Simulation summary

compound  case  theory  remark  bond dissociation energy at 0 K [eV]
gas-phase dissociation PH2(OtBu) → PH2 + OtBu  -  PBE0-D3(BJ)//ωB97X-D3(BJ)  not checked against measurements  3.18
gas-phase C2F5CH2OH fragmentation yielding C2F5 and CH2OH  parent molecule: 2,2,3,3,3-pentafluoro-1-propanol  ωB97M-V//ωB97X-D3(BJ)  not checked against measurements  3.95
gas-phase MoO2HCl fragmenting into Mo(O)HCl and atomic oxygen  -  ωB97M-V//ωB97X-D3(BJ)  not checked against measurements; unsure, as CCSD(T) disagrees  6.03
gas-phase dissociation GeH3(SMe) → GeH2(SMe) + H  -  PBE0-D3(BJ)//ωB97X-D3(BJ)  not checked against measurements  3.27